Calculated properties

Ti₂Zn₃Al₃ [Pmmm] / DFT-r2SCAN / product λ⟨ω²⟩ of EPC constant and mean square phonon frequency in r2SCAN, with any SOC correction 147 meV² / α²F-weighted log-average phonon energy from r2SCAN, including any correction for SOC 26.1 meV